Calculated properties

| Compound | Symmetry | Functional | Remark | net magnetization [Bohr magnetons per atom] |
|---|---|---|---|---|
| LiNdTeS | #166 | r²SCAN | 4f moments left out | 0.00 |